[RPBE] Ga at the Σ7 [-111] symmetric tilt boundary with a (321) boundary plane in bcc Mo, 1 solute atom per 0.93 nm² (remark: only its sign in r2SCAN was checked against measurements): Rice-Wang embrittlement energy per solute atom, signed negative for embrittlers and positive for cohesion enhancers, solute at its lowest-energy site on either fracture surface = -0.91 eV
[DFT (r2SCAN)] C in place of Si at the coincidence-lattice heterointerface of C54 TiSi₂(001) and Si-terminated 3C-SiC(111), 1 solute atom/0.59 nm², supercell matching 3:7 surface cells, rotation θ = 10.7°, ε(SiC) = 1.6%, 1%, with a < b < c (remark: this method missed its lab check; an idealized interface, with no sites tried inside the SiC; includes a transfer of charge that parted faces wouldn't have): solute-induced change in the work of separation per solute atom in the Rice-Wang model, solute on the SiC side after fracture (negative = embrittling) = 1.36 eV, ΔW_sep/A, solute on the SiC fracture surface = 0.37 J/m²
[DFT (r2SCAN)] zirconium segregated at the Mo(110)∥TiN(001) coincidence interface, one solute per 0.84 nm² of interface, lattice-matched at 12:10 surface cells with a 26.2° twist, mismatch strain of -1.9% and -4.1% taken up by TiN (remark: this method missed its lab check; an idealized interface, with no sites tried inside the TiN; the fracture surfaces are metastable): solute-induced change in the work of separation per solute atom in the Rice-Wang model, solute on the TiN side after fracture (negative = embrittling) = 3.85 eV, ΔW_sep/A, solute on the TiN fracture surface = 0.73 J/m²
[RPBE] Ti substituting for Al at the coincidence interface of NiAl(110) with N-terminated wurtzite AlN(000-1), one solute atom per 0.93 nm², matched at 8:11 surface cells, rotated by 12.4°, AlN strained by 3.7% and -2.7% (remark: the same calculation in r2SCAN missed its lab check; an idealized interface, with no sites tried inside the AlN; the conductor would break within itself first): solute-induced change in the work of separation per solute atom in the Rice-Wang model, solute on the NiAl side after fracture (negative = embrittling) = 0.41 eV
[DFT (r2SCAN)] fcc Cu symmetric tilt Σ5 (310)/[001] GB with Nb solute, 1 solute atom per 0.81 nm² (remark: only its sign was checked against measurements): Rice-Wang embrittlement energy per solute atom, signed negative for embrittlers and positive for cohesion enhancers, solute at its lowest-energy site on either fracture surface = 0.84 eV, change in ideal work of separation per area, solute in its most stable free-surface site on either side = 0.17 J/m²
[DFT (PBEsol)] Cu(111)/bcc Ta(110) CSL heterointerface containing Ga, solute coverage 1 atom per 0.78 nm², 14:10 coincidence cell, 10.2° rotation, Ta strained 3.1% and -2.7% (remark: the same calculation in r2SCAN missed its lab check; an idealized interface, with no sites tried inside the Ta; the conductor would break within itself first): solute-induced change in the work of separation per solute atom in the Rice-Wang model, solute on the Cu side after fracture (negative = embrittling) = -0.31 eV
[RPBE] B substituting for Si at the coincidence interface of Pnma NiSi(010) with Ta-terminated WC-type TaN(0001), one solute per 1.42 nm² of interface, lattice-matched at 5:19 surface cells with a 7.4° twist, mismatch strain of 3.5% and -3% taken up by TaN (remark: the same calculation in r2SCAN missed its lab check; an idealized interface, with no sites tried inside the TaN; the conductor would break within itself first): solute-induced change in the work of separation per solute atom in the Rice-Wang model, solute on the TaN side after fracture (negative = embrittling) = -0.28 eV
[DFT (PBEsol)] Ru-site Ta at the [1-10] symmetric tilt Σ3 (111) grain boundary in CsCl-type RuAl, 1 solute atom per 0.62 nm² (remark: not checked against measurements; the fracture surfaces are metastable): Rice-Wang embrittlement energy per solute atom, signed negative for embrittlers and positive for cohesion enhancers, solute at its lowest-energy site on either fracture surface = -1.49 eV
[RPBE] Ge solute at the fcc Rh Σ5 (001) twist grain boundary, 1 solute atom per 0.72 nm² (remark: only its sign in r2SCAN was checked against measurements): Rice-Wang embrittlement energy per solute atom, signed negative for embrittlers and positive for cohesion enhancers, solute at its lowest-energy site on either fracture surface = -0.56 eV
[DFT (r2SCAN)] yttrium at the coincidence-lattice interface between the (111) face of Cu and the (0001) face of Ru, solute coverage 1 atom per 0.72 nm², 13:12 coincidence cell, 16.1° rotation, Ru strained -2.7% and -2.7% (remark: this method missed its lab check; an idealized interface, with no sites tried inside the Ru; the conductor would break within itself first): solute-induced change in the work of separation per solute atom in the Rice-Wang model, solute on the Ru side after fracture (negative = embrittling) = -1.42 eV, work of separation with solute minus that without, per area (solute on the Ru side of the fracture) = -0.32 J/m²